CaO2 [Pna21], (100) surface, 10.5 Å film / HSE06 / computed VBM–CBM gap: 3.88 eV